Computed values

Crystal, System, Method, Remark, Stable charge state across the 4H-SiC band gap [e]
a Si dangling bond (backed by two C and one N) with added NH2 near the interface of nitrided SiO2 on 4H-SiC(11-20), 0.7 Å into the 4H-SiC from interface 1, r2SCAN, one site in one model; shallow levels aren't counted; a lower structure may be missing; its depth differs with its charge, 0.00